Crystal  Symmetry  Case  Method  Result
PtNb₂S₄Se₂  C2/m  neutral platinum-on-sulfur antisite (Pt_S) (next to 3 Nb), 27-atom cell, μ_i = μ_i(pure element)  rVV10  defect formation energy 1.80 eV
Ti₆AsPO  Cm  -  MACE-MPA-0 (machine-learned potential)  transverse speed of sound in a polycrystal 3.724 km/s; elastic Debye temperature 512.6 K